Computed values

Crystal & Case & Functional & Remark & Result \\
\hline
amorphous HfO2 with 6.7 OH per nm², carrying the product of Mo(cht)(CO)3 → Mo(cht)(CO)2* + CO & reaction Mo(cht)(CO)2* + H2 → MoH(cht)(CO)2* + H* (with that H on an atom that held the fragment, with further changes of bonds), 1.19 nm² cell, gas at 10 Pa & transition-state theory on r2SCAN+rVV10 & not checked against measurements; one patch of a glass that a learned potential made; other bonds change too; the precursor's own reaction is doubtful; the product can fall back, so it assumes a further step that takes 1 s; the reference surface relaxed to a lower form; the saddle may be that of another motion; the surface rearranged as it relaxed; with estimated vibrations & log10 of the net rate per site in s⁻¹ at 150 °C, ignoring competing reactions -17.8; log10 of the net rate per site in s⁻¹ at 250 °C, ignoring competing reactions -16.4; log10 of the net rate per site in s⁻¹ at 350 °C, ignoring competing reactions -15.5; log10 of the net rate per site in s⁻¹ at 450 °C, ignoring competing reactions -14.8 \\
clean (111) surface of copper & reaction [C4H9S]* + RuCpEt(CO)2 → Et* + [C4H9S]Ru(C5H5)(CO)2 (RuCpEt(CO)2 = dicarbonyl(cyclopentadienyl)(ethyl)ruthenium) at a full inhibitor layer of butanethiol (bound by BuSH → C4H9S* + ½ H2; 6.1 per nm²), less one molecule per cell,, 1.48 nm² cell, gas at 10 Pa & transition-state theory on rev-vdW-DF2//r2SCAN+rVV10 & not checked against measurements; from a constrained structure, not a true saddle; the final products' energy is unknown; with estimated vibrations & log10 of the net rate per site in s⁻¹ at 150 °C, ignoring competing reactions -50.4; log10 of the net rate per site in s⁻¹ at 250 °C, ignoring competing reactions -41.1; log10 of the net rate per site in s⁻¹ at 350 °C, ignoring competing reactions -34.8 \\
bare TiN(100) slab & reaction Ru(tmm)(CO)3 → Ru(tmm)(CO)2* + CO* (Ru(tmm)(CO)3 = tricarbonyl(trimethylenemethane)ruthenium) at a full inhibitor layer of methanesulfonic acid (bound by MeSO3H → CH3SO3* + ½ H2; 5.6 per nm²), less one molecule per cell,, 1.78 nm² cell, gas at 10 Pa & transition-state theory on rev-vdW-DF2//r2SCAN+rVV10 & not checked against measurements; its electronic state is in doubt; the product can fall back, so it assumes a further step that takes 1 s; with estimated vibrations & log10 of the net rate per site in s⁻¹ at 150 °C, ignoring competing reactions -17.7; log10 of the net rate per site in s⁻¹ at 250 °C, ignoring competing reactions -16.9; log10 of the net rate per site in s⁻¹ at 350 °C, ignoring competing reactions -16.3 \\
clean (110) surface of tungsten & bis(tert-butylimido)bis(dimethylamido)molybdenum adsorbed on a full inhibitor layer of aniline (bound by aniline → C6H6N* + ½ H2; 2.7 per nm²), less one molecule per cell,, 1.48 nm² cell & r2SCAN+rVV10 & - & shortest hydrogen–tungsten distance, from the molecule to the surface 2.38 Å; Mo height of the precursor above the pristine layer's top heavy atom 3.4 Å; q$_{Bader}$ of the adsorbed molecule -0.04 e \\
methylated amorphous SiO$_{2}$ with 2.8 × 10¹⁴ Si-CH$_{3}$/cm² and 1.4 × 10¹⁴ OH/cm² (SiOCH model) & Si(NCO)4 adsorbed on a full inhibitor layer of (dimethylamino)trimethylsilane (bound by SiMe3(NMe2) + H* → SiC3H9* + C2H7N; 0.7 per nm²), 1.45 nm² cell, gas at 10 Pa & transition-state theory on HSE06-D3(BJ)//r2SCAN+rVV10 & not checked against measurements; one patch of a glass that a learned potential made; the slab may have a lower form; with estimated vibrations & log10 θ$_{eq}$ of the intact molecule at 250 °C, neglecting reactions -6.5 \\
bare TiC(100) slab & reaction RuCp2 → C10H9Ru* + H* (by C-H scission; RuCp2 = bis(cyclopentadienyl)ruthenium), 1.21 nm² cell & r2SCAN+rVV10 & - & d$_{TS}$(C–H) of the bond cleaved in the reaction 1.55 Å; TS imaginary frequency (lower bound) 1062 cm⁻¹; ΔZPE‡ relative to the separated reactants -0.16 eV \\
bare Ru(0001) & reaction C5H9O2* + H2 → tBuCOOH + H* at a full inhibitor layer of pivalic acid (bound by tBuCOOH → C5H9O2* + ½ H2; 3.8 per nm²), 1.57 nm² cell, gas at 10 Pa & transition-state theory on rev-vdW-DF2//r2SCAN+rVV10 & r2SCAN+rVV10 missed its lab check on layers' densities and losses; a bond of the adsorbed molecule is much longer than in the gas; the loss may only thin the layer & log10 of the net rate per site in s⁻¹ at 150 °C, ignoring competing reactions 0.7; log10 of the net rate per site in s⁻¹ at 250 °C, ignoring competing reactions 1.2; log10 of the net rate per site in s⁻¹ at 350 °C, ignoring competing reactions 1.4; log10 of the net rate per site in s⁻¹ at 450 °C, ignoring competing reactions 1.6 \\
β-Si3N4(0001) with 6.0 OH and 6.0 NH per nm², carrying the product of O-H* + Mo(NMe2)4 → O-Mo(NMe2)3* + HNMe2 & reaction Mo(NMe2)3* + H2 → MoH(NMe2)2* + HNMe2, 1.50 nm² cell, gas at 10 Pa & transition-state theory on ωB97M-V//r2SCAN+rVV10 & not checked against measurements; a bond of the adsorbed molecule is much longer than in the gas; the precursor's own reaction is doubtful; the slab has a lower form & Arrhenius activation energy of the reaction from the adsorbed state at 250 °C 0.83 eV; log10(k/s⁻¹) from the adsorbed state at 250 °C 5.4 \\
a-MoO$_{3}$ surface (4.1 OH nm⁻²) representing the native oxide of molybdenum & reaction [C6H5N]H* + Ru(EtCp)2 → [C6H5N]Ru(EtCp)* + EtCpH (Ru(EtCp)2 = bis(ethylcyclopentadienyl)ruthenium) at a full inhibitor layer of aniline (bound by aniline + OH* → C6H6N* + H2O; 2.7 per nm²), less one molecule per cell,, 1.46 nm² cell & rev-vdW-DF2//r2SCAN+rVV10 & not checked against measurements; one patch of a glass that a learned potential made; other bonds change too & overall energy change of reaction from isolated reactants to isolated products -0.12 eV \\
Mo(110)-(2×1)-O (0.5 ML, threefold hollow sites) & reaction RuCp2 → C10H9Ru* + H* (by C-H scission, with the H going to the surface's O; RuCp2 = bis(cyclopentadienyl)ruthenium), 1.12 nm² cell, gas at 10 Pa & transition-state theory on optB88-vdW//r2SCAN+rVV10 & r2SCAN+rVV10 missed its lab check on sticking probabilities; the product can fall back, so it assumes a further step that takes 1 s; with estimated vibrations & log10 of the net rate per site in s⁻¹ at 150 °C, ignoring competing reactions -7.5; log10 of the net rate per site in s⁻¹ at 250 °C, ignoring competing reactions -8.6; log10 of the net rate per site in s⁻¹ at 350 °C, ignoring competing reactions -9.3; log10 of the net rate per site in s⁻¹ at 450 °C, ignoring competing reactions -9.8 \\
disordered RuO$_{2}$ on Ru(0001) with an OH density of 3.8 nm⁻² (ruthenium native-oxide model) & reaction RuCpEt(CO)2 → RuC7H5O2* + C2H5* (RuCpEt(CO)2 = dicarbonyl(cyclopentadienyl)(ethyl)ruthenium), 1.57 nm² cell & r2SCAN+rVV10 & this method missed its lab check on barriers; one patch of a glass that a learned potential made & E$_{a}$ from the adsorbed state 1.41 eV; ΔE‡ relative to the separated reactants 0.28 eV \\
(NH$_{2}$ + H)/Si(100)-(2×1) (1 NH$_{2}$ and 1 H per dimer, all NH$_{2}$ on the same side of the row) & HfCl4 adsorbed on a full inhibitor layer of butanethiol (bound by BuSH + NH2* → C4H9S* + NH3; 3.4 per nm²), 1.18 nm² cell, gas at 10 Pa & transition-state theory on ωB97M-V//r2SCAN+rVV10 & not checked against measurements; with estimated vibrations & log10 θ$_{eq}$ of the intact molecule at 250 °C, neglecting reactions -3.9 \\
hydroxylated rutile SnO$_{2}$(110), with 4.7 terminal OH and 4.7 bridging OH per nm² & tricarbonyl(trimethylenemethane)ruthenium adsorbed, 1.29 nm² cell, gas at 10 Pa & transition-state theory on rev-vdW-DF2//r2SCAN+rVV10 & not checked against measurements; sensitive to the slab's thickness & log10 θ$_{eq}$ of the intact molecule at 250 °C, neglecting reactions -9.6 \\
amorphous Ta2O5 with 4.7 OH per nm², carrying the product of Ru(PhEt)(Et-chd) → RuC8H12* + C8H10* (and then C8H10 leaves to the gas) & reaction Ru(Et-chd)* + H2 → Ru(H2)* + Et-chd (with the co-reactant's H-H bond parted), 1.27 nm² cell, gas at 10 Pa & transition-state theory on HSE06-D3(BJ)//r2SCAN+rVV10 & not checked against measurements; a barrierless path may exist; a higher saddle may lie on the way; a lower path may exist; one patch of a glass that a learned potential made; the precursor's own reaction is doubtful; the slab has a lower form & log10 of the reaction probability per impingement at T = 250 °C -12.6 \\
clean tetragonal W$_{2}$N(001) with a β-Mo$_{2}$N-type structure & reaction Hf(NMe2)4 → C8H23HfN4* + H* (by C-H scission, on the surface's metal atoms; Hf(NMe2)4 = tetrakis(dimethylamido)hafnium), 1.46 nm² cell, gas at 10 Pa & transition-state theory on r2SCAN+rVV10 & this method missed its lab check on sticking probabilities; its electronic state is in doubt; the slab has a lower form & log10(k$_{rev}$/s⁻¹) at 250 °C 0.3 \\